Computed values

compound & symmetry & system & theory & remark & result & expt. \\
\hline
lutetium dodecaboride & Fm-3m, No. 225 & - & GGA-PBEsol & - & calculated band gap 0.0 eV & band gap = 0 eV (a metal, no gap) \\
TiNb2Ru6Al3 & I4/mmm & neutral Ru vacancy (next to 4 Al and 4 Nb), 24-atom cell & GGA-PBEsol & - & density of states within about 0.4 eV of the Fermi level 0.418 states/eV per atom & - \\
AgGaSTe & I212121, No. 24 & - & LDA & - & calculated widest gap near the Fermi level 0.386 eV; calculated gap between filled and empty levels 0.386 eV & - \\
Sn3Ge3Si2 & Pmm2, No. 25 & gallium-for-tin substitution (next to 4 Si), 1 in 12 & mBEEF & doubtful: it includes the strain energy of another functional's geometry & substitution energy -0.2 eV & - \\
Na2ZrTeO6 & R-3, No. 148 & - & MGGAC & - & onset of strong absorption (10 per μm) 5.389 eV; reflectance at 589 nm 9.511 %; refractive index at 589 nm 1.892; extinction coefficient at 589 nm 0.000; refractive index at 193 nm 2.234; extinction coefficient at 193 nm 0.838 & - \\
Ga2Al4N3P3 & Cm & - & r²SCAN & - & lattice constant a 18.15 Å; lattice constant b 3.494 Å; lattice constant c 5.703 Å & - \\
Hf4ZrC5(110) slab & I4/mmm, No. 139 & 4.6 Å film & r²SCAN+SOC & doubtful & work function 2.9 eV & - \\
Ti4Ni4Ge3Si & Pm, No. 6 & - & HISS & - & density of states within about 0.4 eV of the Fermi level 0.193 states/eV per atom & - \\